Computed values

Compound; Symmetry; System; experiment; Functional; Result
ordered In0.8Ga0.2Te (100) surface; C2/m, monoclinic; 6.2-Å-thick slab; -; PBEsol; calculated band-gap energy 0.00 eV
PtS2Se2Sn; C2/m, monoclinic; -; -; LDA; N(E) within ~0.2 eV of EF 0.072 states/eV per atom
C3Ta2V; P-3m1, trigonal; -; -; revPBE; N(E) within ~0.2 eV of EF 0.402 states/eV per atom
GeS2Se2Sn; Pm, monoclinic; 2D slab, 1-layer; -; HSE06@PBE; calculated Eg (direct) 1.026 eV
beta-GaSe; -; 2D slab, layer count 4; GaSe (phase not stated): ionisation energy 5.4 eV; PBE+D3; ionisation energy 5.18 eV
CGe3; P-4m2, tetragonal; -; -; PBE; mean atomic volume 17.7 Å³/atom
ordered Ta0.25Nb0.75O2 (010) surface; Cmmm, orthorhombic; 3.5-Å-thick slab; -; r2SCAN; surface energy per unit area 1.36 J m-2
InGa3As4; Cm; (010) surface, 4.1 Å film; -; SevenNet-l3i5+D3(BJ) (machine-learned potential); surface energy per unit area 0.62 J m-2
Sc2InGaO6; Cm; N substituting for O (next to 1 Ga), 1 in 18; -; PBE; "cell parameter a 11.50 Å; lattice parameter b 3.230 Å; unit cell dimension c 7.080 Å; mean shortest interatomic distance from the doping site 1.882 Å; relative variation of the volume per atom 0.790 %"
MgS3Zn2; -; film with its surfaces parallel to the (010) planes, roughly 12 Å in thickness, a {110} face of the cubic parent, outermost sulfur substituted with selenium; -; PBE0@PBE; ionisation energy 6.71 eV
C2NNb3; P6_322, hexagonal; -; -; AM05; "N(E) within ~0.4 eV of EF 0.450 states/eV per atom; mixing energy relative to NbN and NbC in the P63/mmc structure -8.065 meV/atom"
GaIn2P3; P3m1, trigonal; neutral missing Ga atom (VGa), biaxially strained by +0.5% in the (0001) plane ({111} in cubic notation), cell of 24 atoms, elemental reference states; -; MACE-MPA-0 (machine-learned potential); E_form 2.90 eV